Simulation summary

1. cleavage of the In–P bond by aqueous OH⁻ in the In(OH)₂(H₂O)-PH₂ cluster model of InP, explicit solvation by 3 extra waters, 1 molar etchant, hydrolytic mechanism: DLPNO-CCSD(T)/CBS//B3LYP-D4 plus ωB97M-V/SMD solvation (remark: this method missed its lab check; the change with temperature is unreliable; the metal has fewer neighbors than in many solids, so may react far more easily than its film; the metal may hold too few waters; ωB97M-V's barriers on metals are below measured ones) base-10 logarithm of the per-bond Eyring rate in s⁻¹ at 80 °C and an etchant concentration of 1 mol L⁻¹ -4.3